Within r2SCAN meta-GGA, the Ag-doped Σ19(331)[1-10] symmetric tilt GB of fcc Cu (substituting for Cu 2.3 Å from the boundary plane, one solute atom per 1.11 nm²) (remark: this method missed its lab check) is found to have an energy change on moving the solute from a substitutional site in bulk Cu to the segregation site of -0.31 eV.